Calculated properties

AlMe3 adsorbed on bare rutile SnO2(110), coverage 0.78 per nm², reacted: split into AlCH3 (on O) and C2H6 (unbound), 2 Al-C bonds opened and 1 C-C bond formed by RPBE-D3//r²SCAN+rVV10 (remark: not checked against measurements; electrons probably enter the slab's conduction band, so it's sensitive to the cell and method; depends on the slab's thickness; counts from the monomer, though the vapour can be largely dimers; other products may be lower) → reactive chemisorption energy, gas-phase reference (negative = exothermic) -3.96 eV
thermal ALD of molybdenum films on Mo(110) from MoCl5, with SiH(CH3)3 as the second reactant, doses: 10 Pa for 2 s then 100 Pa for 10 s, with 5 s purges by a mean-field microkinetic model on optB88-vdW//rev-vdW-DF2 (worse than guessing on published processes) (remark: this model missed its lab check; saturation is unsure, as dense layers rebuild the surface; no growth of Mo, with solid C favoured; that may be false, as this functional puts deposition too far uphill) → net Mo atom uptake per ALD cycle at 100 °C 0.00 atoms/nm², net Mo atom uptake per ALD cycle at 200 °C 0.00 atoms/nm², net Mo atom uptake per ALD cycle at 300 °C 0.00 atoms/nm², net Mo atom uptake per ALD cycle at 400 °C 0.00 atoms/nm²
80° (5 1 2)/(1 -1 -10) asymmetric grain boundary in Os2Al3-type Ru2Al3 by r2SCAN meta-GGA → largest interstitial void radius (void center to nearest nucleus) 2.24 Å
gaseous MnBr, name: manganese monobromide by PBE0-D3(BJ)//ωB97X-D3(BJ) (remark: the quintet is spin-contaminated, so the true gap may differ much) → ΔE_elec (quintet minus septet) 0.66 eV
amorphous In-Ga-Zn-O (In:Ga:Zn = 1:1:4), O atom (neighbours Zn at 2.02 Å (which has 3 O), In at 2.05 Å (4 O), In at 2.07 Å (5 O); 2.37 Å from the defect) at an O vacancy holding two H (charge +1; as two H on metals; the missing O was bonded to 1 In and 3 Zn; nearest metals Zn at 1.8 Å, Zn at 1.9 Å, Zn at 2.1 Å, In at 2.6 Å and Ga at 3.2 Å) by HSE06 on r²SCAN geometries (remark: a learned potential made the glass; this form is never the stable one in HSE06) → s-orbital spin population in the atom's PAW sphere 0.006 electrons, p-projected spin density integrated over the atomic PAW sphere 0.086 electrons
reaction MoO(OH)2(g) + e⁻ → Mo(OH)2⁺(g) + O(g) + 2e⁻ by B2GP-PLYP-D3(BJ)//ωB97X-D3(BJ) (remark: not checked against measurements; a ground state's spin is unsure) → Eth (thermochemical, 0 K) 13.86 eV
NH3* + O* → NH2* + OH* on Si-terminated CoSi2(111) by harmonic transition-state theory on rev-vdW-DF2 (remark: this method missed its lab check on barriers) → log10 of the reverse rate constant in s⁻¹ at 300 °C, per site at unit coverages 7.9
perovskite SrTiO3 with 1 Mg and 2 Nb both substituting for Ti per 8 formula units, 0 K clamped monodomain response, lowest-energy atomic arrangement found, zero-stress geometry in P1, axes apc ≤ bpc ≤ cpc by DFT (PBEsol) (remark: the same calculation in r2SCAN+rVV10 missed its lab check; a very soft mode makes the permittivity uncertain along one axis; functionals disagree over twofold along one direction; the cell is polar, so this may be a frozen ferroelectric's response; its symmetry isn't settled; omits the quantum motion that keeps real SrTiO3 non-polar) → average total (electronic + ionic) dielectric constant 316, static dielectric constant ε0 in the a direction 550, zero-frequency dielectric constant for E ∥ b 310, static k value in the c direction 90.4
GaF3 bulk (space group R-3c), etch reaction GaF3(s) + 3 HI(g) → GaI3(g) + 3 HF(g) by ωB97M-V//r²SCAN+rVV10 (remark: only r2SCAN+rVV10 has a lab check's verdict) → overall reaction energy per atom removed 1.03 eV
wet-etch step in which aqueous HF2⁻ breaks the Ge-O bond of the SiGe cluster model GeH2(SiH3)-OH, 3 extra explicit H2O, [etchant] = 1 M, associative pathway by ωB97M-V/C-PCM//B3LYP-D4 (remark: this method missed its lab check) → Gibbs free energy of activation ΔG‡ at 25 °C for the greatest climb from the reactants or any previously reached minimum 60.5 kJ mol⁻¹, log10 of the pseudo-first-order Eyring rate constant per bond in s⁻¹ at 25 °C and 1 mol/L etchant 2.2
amorphous HfO2 on single-layer WSe2, O atom (bonded to 2 Hf at 1.94 to 1.98 Å with an angle of 109°; 3.0 Å from the defect's centre; 1.2 Å into the amorphous HfO2 from the interface) at an O dangling bond (backed by one Hf) with F in place of the O (charge 0; 1.3 Å into the amorphous HfO2 from the interface) in a stack by r²SCAN ΔSCF on HSE06+D3(BJ) geometries (remark: atoms' shifts narrowly missed their lab check; one small model of the interface) → O 1s CLS vs. the same atom with the defect absent -0.18 eV
Zr5GaSn3 (space group P63/mcm, No. 193), crystal structure from r2SCAN by PBEsol + Boltzmann transport with a constant relaxation time (remark: the same calculation in r2SCAN missed its lab check on Hall coefficients for a constant mean free path; the mean Hall coefficient's sign depends on the scattering that is assumed; may not be converged; so anisotropic that a polycrystal's value can lie far from the mean) → normal Hall coefficient at 295 K (low field along a, negative for n-type conduction) -0.239 ×10⁻¹⁰ m³/C, ordinary Hall coefficient R0 in the low-field limit (T = 295 K, H ∥ c, negative for electrons) 8.00 ×10⁻¹⁰ m³/C, direction-averaged initial slope dρ_H/dB of the ordinary Hall resistivity at 295 K (negative if electron-like) 2.51 ×10⁻¹⁰ m³/C
Te-doped t-Hf0.5Zr0.5O2 (P42/nmc, 3.12% Te on cation sites), no applied stress, one SQS realization with cell contents Zr16Hf15TeO64 by r²SCAN+rVV10 → effective CN of Te 4.7, mean bond length around Te 2.072 Å, effective CN of Hf 6.5, mean bond length around Hf 2.137 Å, effective CN of Zr 6.6, mean bond length around Zr 2.150 Å
SiBr4 adsorbed on Si-terminated ZrSi2(021) (axes c < a < b) by optB88-vdW//rev-vdW-DF2 (remark: the same calculation in rev-vdW-DF2 missed its lab check on binding energies) → free energy of adsorption with harmonic vibrational contributions at 200 °C and 10 Pa 0.66 eV, free energy of adsorption with harmonic vibrational contributions at 300 °C and 10 Pa 0.91 eV, free energy of adsorption with harmonic vibrational contributions at 400 °C and 10 Pa 1.16 eV
amorphous In-Ga-Zn-O (In:Ga:Zn = 1:3:6), O atom (bonded to 1 Ga and 2 Zn; 3.47 Å from the defect) at an O vacancy holding one H (charge -1; as H on metal; the missing O was bonded to 2 Ga and 2 Zn; nearest metals Ga at 1.3 Å, Zn at 1.8 Å, Zn at 2.0 Å, Zn at 3.1 Å and Ga at 3.6 Å) by HSE06 on r²SCAN geometries (remark: such values missed their lab check; a learned potential made the glass; metals trap two of the electrons, and in HSE06 such forms are almost never as stable as charge +1; includes a lasting rearrangement of the glass; the sign means little, as η is near 1) → ¹⁷O quadrupolar coupling constant C_Q 4.03 MHz
an isolated pair of neutral Si and Ca atoms, lowest electronic state found by scalar-relativistic r²SCAN → excitation energy from the lowest to the next electron configuration found at 0.9 Å 0.73 eV, excitation energy from the lowest to the next electron configuration found at 1 Å 0.63 eV, excitation energy from the lowest to the next electron configuration found at 1.8 Å 0.43 eV, excitation energy from the lowest to the next electron configuration found at 2 Å 0.33 eV, excitation energy from the lowest to the next electron configuration found at 2.2 Å 0.05 eV, excitation energy from the lowest to the next electron configuration found at 2.4 Å 0.31 eV
surface reaction CH3CH2CHC_ads → CH3CHCHC_ads + H_ads on NiSi(111), Ni/Si termination by harmonic transition-state theory on rev-vdW-DF2 (remark: this method missed its lab check on barriers) → log10 of the rate constant of the forward reaction in s⁻¹ at 200 °C 1.8, log10 of the rate constant of the forward reaction in s⁻¹ at 300 °C 3.8, log10 of the rate constant of the forward reaction in s⁻¹ at 400 °C 5.2, log10 of the reverse rate constant in s⁻¹ at 300 °C, per site at unit coverages 3.4
Si2Cl6 on hydroxylated h-La2O3(0001) (10.0 OH/nm²), coverage 0.83 per nm², reacted: split into Si2Cl5 (on O) and Cl (on La), 1 Si-Cl bond opened by HSE06-D3//r²SCAN+rVV10 (remark: not checked against measurements; one of several forms of this termination; the surface is metastable, as it has a lower form; other products may be lower) → reactive chemisorption energy, gas-phase reference (negative = exothermic) -3.68 eV
Nb3Be2 (space group P4/mbm, No. 127), crystal structure from r2SCAN by r²SCAN + Boltzmann transport with a constant mean free path (remark: this method missed its lab check) → Hall carrier concentration nH at 295 K (from the magnitude of the mean RH) 2.85 ×10²² cm⁻³, Hall mobility μH at 295 K per nanometer of mean free path 2.33 cm²/Vs
a-InGaZnO (In:Ga:Zn = 1:3:2) with one O atom replaced by N, at the oxygen site whose three bonds to gallium measured 1.87, 1.87 and 1.88 Å before defect formation by r2SCAN meta-GGA (remark: a learned potential made the glass; not checked against measurements, and a related check on crystals missed; one site in one model) → charge-state transition level (1+/1-) referenced to the VBM 0.55 eV
anatase TiO2 co-doped with 1 Al on Ti and 1 Cl on O sites per 8 formula units, most stable of the configurations tested, unstressed, P1 space group, axes in the ideal anatase setting with a ≤ b by DFT-LDA (remark: the same calculation in r2SCAN+rVV10 missed its lab check; the cell is polar, so this may be a frozen ferroelectric's response) → a-axis soft-mode frequency 283 cm^-1, soft-mode frequency along the b axis 71 cm^-1, frequency of the soft mode polarized along c 352 cm^-1, Δε_soft/ε_ion along a 0.27, soft-mode share of the b-axis lattice permittivity 0.18, soft-mode fraction of the ionic dielectric tensor component ε_ion,cc 0.12
gas-phase reaction ZnH(NEt2) → ZnH2 + EtN=CHMe by CCSD(T)//PBE0-D3(BJ) (remark: not checked against measurements) → Δ‡H at 298 K (one step) 163.2 kJ mol⁻¹
wurtzite-type Al0.75Sc0.25N containing Si at 6.25% of cation sites and charge-balancing cation vacancies at 2.08% of cation sites, (0001) layer biaxially strained by 0%, one Al32Sc12Si3N48 quasirandom cell, no configurational averaging by r²SCAN+rVV10 (remark: this method missed its lab check) → electromechanical coupling coefficient k_t² 16.0 %
scission of surface-bound RhCl(CO) into surface-bound RhCl and CO on Rh(211) by RPBE//rev-vdW-DF2 (remark: this method puts whole depositions too far uphill) → reaction energy E_rxn, non-interacting separate adsorbates -0.23 eV